[LDA] HfZrN2 [P4/nmm], +3.6% shear strain between [100] and [001]: density of states within about 0.2 eV of the Fermi level = 0.299 states/eV per atom
[revPBE] L12 Pt₃In [Pm3̄m], +1.6% (111) biaxial strain, out-of-plane dimension fixed: density of states at the Fermi level = 0.826 states/eV per atom, mean Fermi velocity = 3.797 10⁵ m/s